Simulation summary

Q: What does PBEsol give for InGa$_{4}$P$_{2}$Sb$_{3}$ [R3m] ((0001) biaxial strain, ε = +1.5%)?
A: The cell length a is 4.260 Å, the c-axis length is 51.06 Å, the density is 5.096 g/cm^3, the avg. NN distance r$_{NN}$ is 2.506 Å, the minimum first-shell coordination distance d$_{min}$ of In is 2.587 Å and the distance from In to its farthest first-shell neighbor is 2.824 Å.

Q: What does WC give for SbB$_{7}$N$_{8}$ [Cm] (remark: doubtful: it includes the strain energy of another functional's geometry)?
A: The formation energy is -1.08 eV atom⁻¹.